Computed values

BaIn₄Zn in P2₁/m, Eu atom occupying a Ba lattice site, substituted fraction x = 1/4 | GGA-PBEsol | lattice constant a: 4.622 Å | b lattice parameter: 7.456 Å | unit-cell parameter c: 9.170 Å | average bond length at the dopant site (15 nearest neighbors): 3.559 Å | change in average atomic volume: -2.000 %
Zr2Zn2GaAl, (11-20) film, about 8 Å thick, with Mg for the outermost Al | GGA-PBEsol | average DOS within approximately ±0.2 eV of the Fermi level: 0.687 states/eV per atom
Ag₁₂Al₃In in P4/mmm, neutral Al self-interstitial, 32-atom host supercell | r²SCAN | maximum displacement of a host atom from its unrelaxed position: 0.923 Å
Cl₆MgMnRb in C2, (100) surface, 9.8 Å thick film | HSE | largest atomic spin magnetic moment: 3.846 Bohr magnetons
CeCl₆Cs₂ in P-3m1 | OFR2 | ΔHf: -2.22 eV/atom [lab value: CeCl6Cs2 (phase not stated): formation enthalpy -1974.1 kJ/mol (298 K)]
CoGa₂ in Cmcm | GGA-PBEsol (remark: without LO-TO splitting) | highest optical phonon frequency at Γ: 285 1/cm
Au2Ag2SnBi in I4mm, (100) surface, 8.3 Å film | SG4 (remark: doubtful: it includes the strain energy of another functional's geometry) | surface formation energy: 0.86 J m-2
CN₄VZr₄ in I4mm, (110) surface, 6.8 Å thick film | SevenNet-l3i5 (machine-learned potential) | surface formation energy: 1.19 J m-2
HfMnRu₂Sc₂ in I4/mmm | GGA-PBEsol | average DOS within approximately ±0.4 eV of the Fermi level: 0.764 states/eV per atom | DOS spin polarization near EF: -45.72 % | largest atomic spin magnetic moment: 2.280 Bohr magnetons | ΔH_mix relative to Sc₃MnRu₂ (P4/mmm) and Hf₃MnRu₂ (P4/mmm): 0.698 meV/atom
Co₂NiSi₅V in P3m1, In atom occupying a Si lattice site (site 1 of 5), substituted fraction x = 1/20 | r2SCAN-L (remark: doubtful: it includes the strain energy of another functional's geometry) | energy of substitution: 1.41 eV
ScHfRhZn in P4mm | GGA-PBEsol | average DOS within approximately ±0.4 eV of the Fermi level: 0.699 states/eV per atom
CaF₅Zn in C2/c, Al atom occupying a Zn lattice site, substituted fraction x = 1/4 | N12 (remark: doubtful: it includes the strain energy of another functional's geometry) | energy of substitution: -8.05 eV
VPt3S4Se4 in Pm, sheet, 1 layer | r2SCAN+D3(BJ) (remark: doubtful) | conduction band minimum below the vacuum level: 5.27 eV
Ag₃BaO₆Sr₂ in C2/m | HSEsol | cell volume per atom: 14.9 Å3/atom
C₃Ga₂N₃V₈ in P-3m1 | r²SCAN | average DOS within approximately ±0.4 eV of the Fermi level: 0.607 states/eV per atom
AlPd₉V₂ in P4/mmm, W atom occupying a vanadium lattice site, substituted fraction x = 1/8 | r²SCAN | energy of substitution: 0.74 eV